* SiO2(0001) (α-quartz) with a surface hydroxyl density of 9.7 nm⁻² in the form of geminal silanols, etch step (*O)2Si(OH)2 + HF(g) + NH3(g) → (*O)2SiF(OH) + H2O(g) + NH3(g) (HF replacing OH, with NH3 as the proton's relay), 1.44 nm² supercell: RPBE//r²SCAN+rVV10 (remark: r2SCAN+rVV10 missed its lab check on barriers; a barrierless path may exist; a higher saddle may lie on the way; the saddle covers only a later part of the step; the saddle may be that of another motion) activation barrier relative to the adsorbed state 0.88 eV, apparent activation barrier relative to the separated reactants 0.16 eV, overall activation barrier including product desorption (maximum energy increase from any state to a subsequent one) 0.88 eV